Calculated properties

We ran vdW-DF on the (001) face of LaPd2Au (Pmma, #51) (20.5 Å thin film) and found that its D(E) averaged from about 0.2 eV below to about 0.2 eV above EF is 0.377 states/eV per atom. We ran BLYP on the (100) face of BaAgSi (Immm, #71) (6.7 Å thin film) and found that its D(E) averaged from about 0.2 eV below to about 0.2 eV above EF is 0.648 states/eV per atom. We ran DFT (r2SCAN) on the (10-10) face of BaCa6 (R-3, #148) (14.2 Å thin film) and found that its D(E) averaged from about 0.2 eV below to about 0.2 eV above EF is 1.339 states/eV per atom. When the (101) face of Hf4SiP (P4/mcc, #124) (4.0 Å thin film) is calculated with r2SCAN+SOC, the D(E) averaged from about 0.2 eV below to about 0.2 eV above EF is 0.686 states/eV per atom.